Simulation summary

FrEuSb [P4/nmm] by r²SCAN+rVV10 => electron effective mass m* 1.10 m0
Sr2RhPd3Ge4 [P-4m2] by r2SCAN meta-GGA => average partial charge on strontium by Bader partitioning 1.41 e, average partial charge on rhodium by Bader partitioning -0.60 e, average partial charge on palladium by Bader partitioning -0.72 e, average partial charge on germanium by Bader partitioning -0.01 e
ErPrK₂S₄ [No. 10] by r²SCAN+rVV10 => minimum Er–S interatomic distance 2.74 Å, minimum Pr–S interatomic distance 2.85 Å, minimum K–S interatomic distance 3.14 Å
SnGaInAg [No. 25] by r2SCAN meta-GGA => reflectance at 450 nm 83 %, reflectance at 550 nm 82 %, reflectance at 633 nm 84 %, reflectance at 650 nm 84 %
InPt₄La₂Si₃ [No. 115] by r2SCAN meta-GGA => average partial charge on lanthanum by Bader partitioning 1.66 e, average partial charge on platinum by Bader partitioning -1.42 e, average partial charge on indium by Bader partitioning 0.56 e, average partial charge on silicon by Bader partitioning 0.61 e
YbCsGeTe₃ [No. 63] by r²SCAN+rVV10 => magnitude of the spin contribution to the ytterbium magnetic moment in the presence of SOC 0.19 μB, total spin moment M_spin with spin–orbit coupling (SOC) 0.20 μB per formula unit
RhZr₂Ge [No. 26] by r2SCAN meta-GGA => unscreened plasma energy of the conduction electrons 2.63 eV, minimum unscreened plasma energy over polarizations 1.92 eV, lowest-energy plasmon 16.41 eV, solar absorptance of an opaque sample 42 %, T_vis of a 10 nm film 20 %, spectral extent of optical hyperbolicity 0.00 eV
K3Sm2ErS6 [C2/m] by r²SCAN+rVV10 (remark: 4f levels left out) => convex hull distance ΔE_hull 3 meV atom⁻¹, calculated density 4.13 g/cc
LaAl3Ge3 [R-3] by r2SCAN meta-GGA => interband transition threshold 0.80 eV, solar absorptance of an opaque sample 53 %, T_vis of a 10 nm film 24 %, spectral extent of optical hyperbolicity 0.00 eV, mean imaginary part of the interband dielectric function from 800 to 2500 nm 8.3
Ru₄ZrHf₃ [No. 47] by r2SCAN meta-GGA => bulk modulus K 204 GPa
In3AlSb4 [P-43m] by r²SCAN+rVV10 => Vzz(In) 2.03 ×10²¹ V/m², electric field gradient asymmetry η at the indium nucleus 0.00, unsigned quadrupole coupling constant (QCC) of In 38.0 MHz, highest ν_NQR(In) 6.33 MHz, Vzz(Al) 0.00 ×10²¹ V/m², Vzz(Sb) -2.56 ×10²¹ V/m²
BaGeN₂ [No. 64] by r2SCAN meta-GGA => Vzz(Ba) -17.3 ×10²¹ V/m², electric field gradient asymmetry η at the barium nucleus 0.98, unsigned quadrupole coupling constant (QCC) of Ba 98.5 MHz, highest ν_NQR(Ba) 56.5 MHz, Vzz(Ge) 4.60 ×10²¹ V/m², electric field gradient asymmetry η at the germanium nucleus 0.25
TiP₃O₉ [No. 9] by r²SCAN+U => Vzz(Ti) 8.82 ×10²¹ V/m², electric field gradient asymmetry η at the titanium nucleus 0.06, unsigned quadrupole coupling constant (QCC) of Ti 52.7 MHz, highest ν_NQR(Ti) 11.3 MHz
CaSrF₄ [No. 123] by r2SCAN meta-GGA => average partial charge on strontium by Bader partitioning 1.71 e, average partial charge on calcium by Bader partitioning 1.71 e, average partial charge on fluorine by Bader partitioning -0.85 e
RuTaAs [No. 187] by r2SCAN meta-GGA => reflectance at 450 nm 59 %, reflectance at 550 nm 56 %, reflectance at 633 nm 52 %, reflectance at 650 nm 54 %
NiNd₂O₄ [No. 138] by r²SCAN+U shifted to the HSE06 gap => long-wavelength refractive index 2.12, optical permittivity ε_opt 4.48, n(589 nm) 2.16, Δn (long-wavelength limit) 0.067, birefringence Δn at 589 nm 0.069, Abbe's number 33